According to RPBE//rev-vdW-DF2, the loss of one H atom from adsorbed CH3C(CH)O to the Rh(111) surface, leaving CH3C(C)O* and H* has a transition-state energy relative to the adsorbed reactant of 0.73 eV.
At the RPBE//rev-vdW-DF2 level, SiClN(CH3)2* → N(CH3)2* + SiCl* over Ni-terminated δ-Ni2Si (100) (b < a < c) shows a transition-state energy relative to the adsorbed reactant of 1.10 eV.
At the rev-vdW-DF2 level, the loss of one H atom from adsorbed CH3C(CH)OH to the Cu(111) surface, leaving CH3C(C)OH* and H* (remark: this method missed its lab check) shows a transition-state energy relative to the adsorbed reactant of 0.93 eV.
According to rev-vdW-DF2, the loss of one I atom from adsorbed WI3 to the W(110) surface, leaving WI2* and I* (remark: this method missed its lab check; a bond is so stretched that an adsorbate may be little more than its pieces) has a transition-state energy relative to the adsorbed reactant of 0.25 eV.
According to optB88-vdW//rev-vdW-DF2, the loss of one H atom from adsorbed CH3C(CH3)NH to the Mo(110) surface, leaving CH3C(CH3)N* and H* (remark: the same calculation in rev-vdW-DF2 missed its lab check) has a transition-state energy relative to the adsorbed reactant of 0.60 eV and a transition-state level on the energy profile, with the gas-phase reactant as zero of -1.48 eV.
According to RPBE//rev-vdW-DF2, the decomposition of adsorbed Ta(NH2)F3 to adsorbed Ta(NH2)F2 and adsorbed F on the nitrogen-terminated (10-11) face of ε-TaN has a transition-state energy relative to the adsorbed reactant of 0.35 eV.
According to RPBE//rev-vdW-DF2, the elementary step SiClOH* + * → SiOH* + Cl* on Mo3Si(110) with Si termination has a transition-state energy relative to the adsorbed reactant of 0.43 eV.
According to rev-vdW-DF2, the dissociation of adsorbed CH2C(O)CHC(CH2)O into adsorbed CH2C(O)CHC(CH)O and H on CO-precovered Ru(0001) (3.9 CO per nm²) (lateral cell area: 1.02 nm²) (remark: this method missed its lab check on clean surfaces' barriers) has a transition-state energy relative to the adsorbed reactant of 1.07 eV, an ETS − E(separately adsorbed products) of 0.58 eV and a change in apparent activation energy relative to the clean surface, both measured from the gas phase of 0.23 eV.